Computed values

Q: What does PBEsol on r²SCAN geometries give for the mean line of the regular Ti atoms inside the electrode in a stack of TiN(001)/a-Ta2O5/TiN(001) (+5.2 O/nm²) (remark: one small model of the interface)?
A: The spread (standard deviation) of initial-state 2p core-level shifts among titanium atoms is 0.02 eV.

Task: estimate the r²SCAN result for O-vacancy defect in a-In-Ga-Zn-O of metal composition In:Ga:Zn = 1:2:1 (atomic) (sample #5, 171 atoms) (remark: a learned potential made the glass; not checked against measurements; the RPA puts such levels lower in energy; corrected for the glass's own relaxation).
Answer: (+2/0) charge transition level below the conduction band minimum, between the most stable site of each charge state 0.02 eV

Q: What does CCSD(T)//PBE0-D3(BJ) give for the gas-phase reaction CuCp + H2O → Cu(OH) + CpH (remark: not checked against measurements; the saddle lies below the separated products; the barrier from the reactants' complex may be much higher)?
A: The single-step enthalpy of the transition state relative to separated reactants at 298 K is 12.5 kJ/mol.

Q: What does RPBE//rev-vdW-DF2 give for the reaction HBr* → Br* + H* on N-terminated ε-TaN(10-11) (remark: not checked against measurements)?
A: The ΔE of reaction with adsorbates at infinite separation is -2.65 eV.

Q: What does B3LYP-D4/C-PCM give for the second transition state in the aqueous cleavage of the Si-Si bond of Si(SiH3)2(OH)-SiH3 (a cluster model of silicon) by water (6 further explicit waters, in pure water, associative path; at this point: Si-Si breaks and H transfer)?
A: The interatomic distance r(Si-Si) for the bond to the departing group is 2.903 Å and the abs(ν_imag) is 545 cm^-1.

Task: estimate the r²SCAN ΔSCF on r²SCAN+rVV10 geometries result for a Cl atom (in Cl5Si2; bonded to Si; one of 4 alike) of reacted Si2Cl6 (split into Cl5Si2 (on O and Zn) and Cl (on Ga)) on bare a-InGaZnO4 (adsorbed at an areal density of 0.86/nm²) (remark: not checked against measurements; one small patch, and a learned potential made the glass; other products may be lower).
Answer: ΔEB(Cl 2p3/2) relative to Si-bonded Cl in Si2Cl6 gas -0.77 eV, initial-state term of ΔEB(Cl 2p3/2) relative to Cl attached to Si in Si2Cl6 gas 0.26 eV and Cl 2p3/2 BE shift due to final-state effects, referenced to Cl bound to Si in Si2Cl6 vapor -1.03 eV

Task: estimate the r²SCAN-D4//ωB97X-D3(BJ) result for gaseous PtOCl2 (name: dichlorooxoplatinum) (remark: not checked against measurements; a ground state's spin is unsure; lacks the spin-orbit correction).
Answer: vertical IP 10.15 eV

Task: estimate the ωB97X-D3(BJ) result for gaseous HfCl2Br (name: bromodichlorohafnium).
Answer: Hirshfeld charge on Hf 0.54 e, Hirshfeld net atomic charge on each chlorine -0.19 e, Hirshfeld charge on Br -0.17 e, net Hirshfeld spin population at the Hf site 0.95, Hirshfeld ρs per Cl atom 0.02 and net Hirshfeld spin population at the Br site 0.02